Simulation summary

Mn3IrH [Pmm2, #25]
functional: r2SCAN
formation energy per atom: -0.22 eV per atom

ScNbO4 (scandium niobate) [I-4m2, #119]
functional: HSE06
formation energy per atom: -3.20 eV per atom

RbAuS [Cmcm]
functional: HSEsol
formation energy per atom: -0.80 eV per atom

MgHfOsSn [F-43m, #216]
functional: r2SCAN
formation energy per atom: -0.26 eV per atom